The (11-20) surface of La2CoNi in R3m (4.0 Å film) was studied in PET-OMat-S (machine-learned potential) (remark: doubtful: the cell's symmetry or starting geometry may have kept it from a lower structure), where its surface energy per unit area equals 0.93 J/m^2.
A neutral Cuᵢ center in Sc₂TiSiO₇ in Cm (simulation box of 33 atoms) was studied in PBEsol, where its maximum host-atom displacement equals 0.884 Å.
Within PBE, a Ge_Ga center (site 3 of 3) in InGa₃Al₂N₆ in Cm (x_Ge = 16.7%) is found to have a lattice parameter a of 12.06 Å, a b-axis length of 3.247 Å, a cell parameter along the c axis of 7.743 Å, a mean dopant–neighbour distance over the 4 closest atoms of 1.941 Å and a volume change per atom of 1.263 %.
A (001) slab of NaTl-type NaIn (film 9.3 angstroms in thickness) was studied in PBE, where its E_vac − EF equals 2.98 eV.
Within PBE, a (100) slab of CaBe₂Ge₂ in P4/nmm (film 12.1 angstroms in thickness) is found to have an average nearest-neighbor distance ⟨dNN⟩ of 2.469 Å, a vertical distance between the film's topmost and bottommost nuclei of 10.39 Å and a minimum interatomic distance of 2.270 Å.
Within PBEsol, a Br_O center in Fe₂OSe in Cmmm (1 out of 8) is found to have a N(E) within ~0.4 eV of EF of 0.945 states/eV per atom, a near-EF spin polarization of 1.78 %, a total spin magnetic moment of the cell of 1.275 Bohr magnetons and a highest spin magnetic moment among all atomic sites of 2.774 Bohr magnetons.
The (101) surface of L10 NiCu in P4/mmm (6.0 Å film) was studied in PBE, where its computed VBM–CBM gap equals 0.00 eV.
Within LDA, a (110) slab of rock-salt yttrium bismuthide in Fm3̄m (film 6.6 angstroms in thickness) is found to have a N(E) within ~0.2 eV of EF of 0.504 states/eV per atom.